Calculated properties

ZrSSe [P63mc], Bi_{S}, substitution level 1/8 | rVV10 (remark: doubtful) | net μ_spin per cell: 0.444 μB | maximum local spin moment: 0.137 μB
K3V5O14 [P31m], N substituting for O (site 1 of 4), 1 in 28 | PBEsol | net μ_spin per cell: 1 μB | maximum local spin moment: 0.551 μB
Cd4Se3Te(11-20) slab [R3m], t_film = 4.4 Å | HISS | electron affinity χ: 3.41 eV
BaMg5Au2 [Immm] | PET-OMAD-S (machine-learned potential) | ΔEf: -0.42 eV per atom
EuHg3 [P63/mmc] | PBEsol (remark: not the ground state) | Debye temperature from elastic constants: 115.1 K
ScPtAu [I4mm], Ti substituting for Sc, 11.1% Ti | MS-PBEl | DOS within ~0.4 eV of EF: 0.461 states/eV per atom
ZrCoBC, (100) film, about 10 Å thick (on the ordered crystal's own axes) | PBEsol | WF: 4.43 eV
FeCo2Pt [P4mm] | PET-OMat-S (machine-learned potential) | shear modulus (VRH average): 73.81 GPa | isotropic Young's modulus in the Voigt–Reuss–Hill (VRH) scheme: 195.0 GPa | elastic constant C11: 307.0 GPa | elastic constant C12: 70.43 GPa | elastic constant C13: 161.7 GPa | elastic constant C33: 235.1 GPa
MgHfAs2 [R3m] | r²SCAN | mean atomic volume: 20.9 Å³ per atom
RuPt2CuAl2 [P-4m2], neutral Al vacancy (site 2 of 2), 24-atom cell | vdW-DF2 | DOS within ~0.4 eV of EF: 0.847 states/eV per atom
InCr4CoSe8 [F-43m], neutral Cu interstitial, 28-atom cell | PBEsol | displacement d_max of the most displaced host atom: 0.203 Å
In2GaSb3 [P3m1], V_{Sb}[0] (site 3 of 6), vs. pure elements, 36 atoms/cell | PBEsol (remark: doubtful) | formation energy E_f: 2.24 eV
YSc2Pd4In [R-3m], La_{Y}, substitution level 1/4 | PBEsol | substitutional energy: 0.70 eV
HfMnO4(010) slab [P2/c], t_film = 5.1 Å | HISS (remark: not the ground state) | calculated band gap Eg: 3.62 eV
lithium orthoniobate(100) slab [I4/mmm], t_film = 10.2 Å | PBEsol | valence band maximum below the vacuum level: 6.19 eV
InAlSb2 [P-4m2], V_{Sb}[0] (next to 4 Al), 32-atom supercell | r²SCAN | mean radial shift ⟨Δr⟩ of the defect's first neighbours (negative if inward): -0.281 Å | displacement d_max of the most displaced host atom: 0.396 Å
Mn2IrPtSn2 [P-4m2] | r²SCAN | bulk modulus: 121 GPa
Mg3Y3AuCu2 [P31m], V_{Cu}[0], 27-atom supercell | r²SCAN | DOS within ~0.4 eV of EF: 0.775 states/eV per atom
RhAu4, (101) film, about 10 Å thick ({531} on the underlying cubic axes) | HISS+SOC (remark: doubtful) | DOS within ~0.2 eV of EF: 0.267 states/eV per atom
SrMg5In2 [Immm], Sn_{In}, substitution level 1/6 | r²SCAN | substitutional energy: -0.33 eV
Li2RhGa [F-43m] | r²SCAN | reflectance at 589 nm: 66.76 % | index of refraction n for 589 nm light: 1.692 | imaginary refractive index (589 nm): 3.621 | imaginary refractive index (193 nm): 1.033
WAl5 [P6322], Re_{W}, doped with 12.5% rhenium | v2-sregTM | DOS within ~0.4 eV of EF: 0.202 states/eV per atom
Zr2RuZn(110) slab [P4/mmm], t_film = 4.6 Å | HSE06 | calculated band gap Eg: 0.00 eV
Ca3AuIn3Ge2(10-10) slab [P-62m], t_film = 12.7 Å | optB88-vdW (remark: doubtful: it includes the strain energy of another functional's geometry) | surface energy: 0.86 J/m²